According to r2SCAN+rVV10, a wurtzite AlN(0001) film sandwiched between two Rh(110) electrodes under short-circuit boundary conditions (8 cation planes thick, fcc Rh strained to fit the film, abrupt single-domain model) (remark: the same calculation in HSE06 missed its lab check) has an n-type Schottky barrier with polarisation pointing away from the interface of 3.59 eV, an electron Schottky barrier height with polarization pointing toward the interface of 2.53 eV, a hole SBH at the interface on the tail side of the polarization vector of 1.30 eV and a hole Schottky barrier height with polarization pointing toward the interface of 2.36 eV. At the TASK on r2SCAN+rVV10 geometries level, tetragonal (P4mm) BaTiO3(001) sandwiched between SrO-terminated SrRuO3(001) electrodes under short-circuit conditions (17 cation planes thick, ending in TiO2, cubic perovskite SrRuO3 strained to fit the film, abrupt single-domain model) (remark: the same calculation in HSE06 missed its lab check) shows an n-type Schottky barrier with polarisation pointing away from the interface of 1.31 eV, an electron Schottky barrier height with polarization pointing toward the interface of 0.52 eV, a hole SBH at the interface on the tail side of the polarization vector of 1.29 eV and a hole Schottky barrier height with polarization pointing toward the interface of 2.09 eV.